Simulation summary

PET-OMat-S (machine-learned potential) run on MgScIrNi (F-43m, No. 216), (1 1 0) face, 4.4 Å slab finished: surface energy = 1.35 J/m2
hybrid DFT (HSE06) run on Sr2Ag6Sn (P-3m1) (remark: doubtful: it includes the strain energy of another functional's geometry) finished: formation energy = -0.23 eV/atom